compound  case  functional  remark  electron spin dipole-dipole part of the fine-structure parameter D [MHz]  magnitude of the zero-field splitting parameter E (spin-spin contribution only) [MHz]
InP  Vac_In, charge -1, spin 1, about C2v symmetry  r2SCAN on HSE06 geometries  such values missed their lab check; a lower, rearranged state exists; the ground state is unsure; not corrected for spin contamination; values under 150 MHz may be the supercell's  -933  144
4H-CSi  Vac_Si-H_i associate, 4H polytype, charge 0, spin 3/2, on the hexagonal site of Si, about C3v symmetry  PBEsol on HSE06 geometries  such values missed their lab check; a state with opposed spins is lower; not HSE06's ground state; not corrected for spin contamination  1069  0.00